Simulation summary

Q: What does DFT-r2SCAN give for Co2FePdSe6 (No. 146)?
A: The electrons per atom (filled shells, Co 3d) is 7.8, the band centre from the Fermi level (filled shells, Co 3d) is -1.78 eV, the electrons per atom (filled shells, Fe 3d) is 6.6, the band centre from the Fermi level (filled shells, Fe 3d) is -2.60 eV, the electrons per atom (filled shells, Pd 4d) is 8.8 and the band centre from the Fermi level (filled shells, Pd 4d) is -3.76 eV.

Q: What does DFT-r2SCAN give for beta-LiSn?
A: The unscreened plasma energy of free electrons is 4.84 eV, the lowest plasmon is 13.10 eV, the plasmonic quality −ε1/ε2 at 633 nm is 0.18, the sunlight absorbed by an opaque piece is 35 %, the daylight through a 10 nm film is 16 % and the width of hyperbolic range is 0.00 eV.

Q: What does r2SCAN+rVV10 give for La3Si3Cl2 (No. 12)?
A: The permittivity at 633 nm (ε1) is 7.1 and the permittivity at 633 nm (ε2) is 12.

Task: estimate the DFT-r2SCAN result for SrAg3Au9 (C2/m).
Answer: field gradient Vzz (Sr) 0.51 ×10²¹ V/m², field gradient's asymmetry (Sr) 0.37, quadrupole coupling size (Sr) 3.74 MHz and highest NQR line (Sr) 0.617 MHz

Q: What does DFT-r2SCAN give for Sc4Rh2In5 (P2/m)?
A: The colour CIELAB (L*) is 78, the colour CIELAB (a*) is 1, the colour CIELAB (b*) is 5 and the colour CIELAB (C*) is 5.

Q: What does r2SCAN+U give for CoMnSc2O6 (No. 14)?
A: The net magnetic moment is 0.6 μB/atom.

Task: estimate the DFT-r2SCAN result for KAgP2O6 (No. 14).
Answer: electrons per atom (filled shells, K 3p) 6.0, band centre from the valence band top (filled shells, K 3p) -11.97 eV, electrons per atom (filled shells, Ag 4d) 9.9, band centre from the valence band top (filled shells, Ag 4d) -0.91 eV, electrons per atom (filled shells, P 3p) 1.1 and band centre from the valence band top (filled shells, P 3p) -6.59 eV

Task: estimate the r2SCAN+U+rVV10 result for Na2VCl5 (No. 12).
Answer: mean Bader basin volume (Na) 9.1 Å³, mean Bader basin volume (V) 9.7 Å³ and mean Bader basin volume (Cl) 32.3 Å³